First-principles data

Formula	Symmetry	System	Theory	Remark	ΔH_f [eV per atom]	expt.
LuGaO₃	Cmcm, #63	-	SevenNet-0 (machine-learned potential)	-	-2.72	-
yttrium monosulphide	P6₃/mmc, #194	started as wurtzite	PBEsol	-	-1.89	-
Au₂BaSi	P6₃/mmc, #194	-	PBEsol	-	-0.47	-
NiNbNO	P4/nmm, #129	-	r2SCAN	-	-0.83	-
Ti₃HfC₂Se₂	P3m1, #156	-	r2SCAN	-	-1.27	-
Ge6H12N3OP	R3m	-	rVV10	-	0.02	-
Ti₄B₃C	Pm3̄m, #221	-	RPA@r2SCAN	-	-0.42	-
rubidium hydroselenide	P2₁/m, #11	-	r2SCAN	-	-0.83	-
SnGe₁₂Si	R3m, #160	-	SOGGA	doubtful: it includes the strain energy of another functional's geometry	0.03	-
NTe	Cmcm, #63	started as Cmcm	r2SCAN+rVV10	doubtful: two programs disagree under rev-vdW-DF2	0.81	-
VScB₂O₆	R3̄, #148	-	PBEsol	-	-2.70	-
Bi₃PTe₆	R3m, #160	-	rev-vdW-DF2	-	-0.10	-
Ni₃Ru₂	Immm, #71	-	r2SCAN	doubtful: it includes the strain energy of another functional's geometry	0.15	-
SnCu₂Pd₂	C2/m, #12	-	LAK	doubtful: it includes the strain energy of another functional's geometry	-0.16	-
Ni₄BSi	P4/mmm, #123	-	HSE06	-	-0.26	-
BiTi	P6₃/mmc, #194	started as P63/mmc	optB88-vdW	doubtful: it includes the strain energy of another functional's geometry	-0.05	-
silver antimony ditelluride	Amm2, #38	-	mBEEF	-	-0.03	AgSbTe2 (Fm-3m): formation enthalpy -44.5 kJ/mol (298 K, EMF)
ZrSn₂Se₅Te	P3m1, #156	-	r2SCAN+rVV10	-	-0.75	-
MnCo2Tl3	P4/mmm	-	rVV10	doubtful: it includes the strain energy of another functional's geometry	0.65	-
C₆H₈FNTe₂	P4₁, #76	-	r2SCAN+D3(BJ)	-	-0.03	-
NbZr₂Ge₂	P4/mbm, #127	-	r2SCAN	-	-0.84	-
Pt₂HfSe₆	C2/m, #12	-	HSE06	doubtful: it includes the strain energy of another functional's geometry	-0.80	-
ScAgS₂	P3m1, #156	-	PET-OMat-S (machine-learned potential)	-	-1.22	-
Zn₂SnMgO₄	Pmm2, #25	-	PBEsol	-	-1.66	-
NiCo2Pd	P3m1	-	RPA@PBEsol	doubtful: it includes the strain energy of another functional's geometry	0.04	-
CeCs₂I₆	Fm3̄m, #225	-	PET-OMat-S (machine-learned potential)	-	-1.54	-
rutile NbO2	P42/mnm	-	PBEsol	-	-2.62	formation enthalpy -797 kJ/mol, or -2.75 eV/atom (rutile type)
Na₂Se₅	C2/m, #12	-	HSE06	-	-0.50	-
Sn3CoNi12	P4/mmm	-	MACE-MPA-0 (machine-learned potential)	-	-0.12	-
Mg₇P₃	P6₃mc, #186	-	r2SCAN+SOC	doubtful: it includes the strain energy of another functional's geometry	-0.41	-
MoHfSiC₃	P3m1, #156	-	PBEsol	-	0.11	-
Nb₁₆VTi	C2/m, #12	-	MACE-MPA-0 (machine-learned potential)	-	0.01	-